monoclinic hafnium(IV) oxide in P2_1/c, hafnium monovacancy, net spin 0 μB at charge -2 and 1 μB at charge -3, in a metastable form at charge -2 | HISS (remark: one charge is never the lowest (negative U); a lower electronic state was found; the carrier changes its orbital on the way; one vibration describes it poorly; from an extrapolated curve; such barriers missed their lab check, and real ones can be far lower) | classical electron trapping barrier from configuration-coordinate potential energy curves, defect charge -2 before capture: 0.04 eV